DFT results

Task: estimate the DFT (r2SCAN) result for In4Ga2AlAs7 in R3m.
Answer: lattice constant a 4.187 Å and lattice constant c 71.98 Å

Task: estimate the DFT (r2SCAN) result for the point defect Ga_Al in Al2Au8Mg in #2 (1 in 6).
Answer: lattice constant a 4.062 Å, lattice constant b 6.627 Å, lattice constant c 7.633 Å, mean distance from the doped site to its 12 nearest neighbours 2.902 Å and change in volume per atom 0.364 %

Task: estimate the DFT (r2SCAN) result for the point defect Ni_Cu in BiCuAu5 in #123 (1 in 4).
Answer: lattice constant a 3.961 Å, lattice constant c 8.706 Å, mean distance from the doped site to its 12 nearest neighbours 2.821 Å and change in volume per atom -0.270 %

Task: estimate the DFT (r2SCAN) result for the point defect Hf_La (next to 12 Ge) in IrLa2Ge3 in #191 (1 in 8).
Answer: lattice constant a 8.490 Å, lattice constant c 4.257 Å, mean distance from the doped site to its 12 nearest neighbours 3.217 Å and change in volume per atom -3.540 %

Q: What does r²SCAN+D3(BJ) give for YOCl in R-3m?
A: The lattice constant a is 3.784 Å and the lattice constant c is 27.92 Å.
In experiments on it, a = 3.776, c = 27.95 Å (trigonal, YOF type, single crystal).

Task: estimate the DFT (r2SCAN) result for the point defect B_C (site 1 of 2) in AlTi4C3 in #194 (5.56% B).
Answer: lattice constant a 3.079 Å, lattice constant c 23.61 Å, mean distance from the doped site to its 6 nearest neighbours 2.187 Å and change in volume per atom 0.561 %

Task: estimate the DFT (r2SCAN) result for the point defect Ni_Pd in PdRhYCa in #216 (1 in 8).
Answer: lattice constant a 6.878 Å, mean distance from the doped site to its 8 nearest neighbours 2.949 Å and change in volume per atom -0.603 %

Task: estimate the DFT (r2SCAN) result for titanium disulfide in #141.
Answer: lattice constant a 6.947 Å and lattice constant c 9.783 Å

Task: estimate the DFT (r2SCAN) result for ZnIrLa in #189.
Answer: lattice constant a 7.298 Å, lattice constant c 4.068 Å, density 10.53 g/cm³, mean distance to the nearest neighbour 2.811 Å and mean distance from Ir to its 6 nearest neighbours 2.838 Å

Task: estimate the DFT (r2SCAN) result for Ti substituting for Hf in HfMn in Fd-3m (1 in 12) (remark: doubtful: the cells may be in different spin or electronic states, so their differences needn't come from the stated change).
Answer: lattice constant a 11.88 Å, mean distance from the doped site to its 14 nearest neighbours 3.066 Å and change in volume per atom 9.770 %

Q: What does DFT (r2SCAN) give for Bi substituting for Sb in Al7P4Sb3 in R3 (1 in 12)?
A: The lattice constant a is 10.79 Å, the lattice constant c is 10.00 Å, the mean distance from the doped site to its 4 nearest neighbours is 2.690 Å and the change in volume per atom is 0.350 %.

Task: estimate the DFT (r2SCAN) result for Al substituting for Ni in CuAl2-type Ta2Ni in I4/mcm (1 in 8).
Answer: lattice constant a 6.216 Å, lattice constant c 4.863 Å, mean distance from the doped site to its 10 nearest neighbours 2.643 Å and change in volume per atom 1.287 %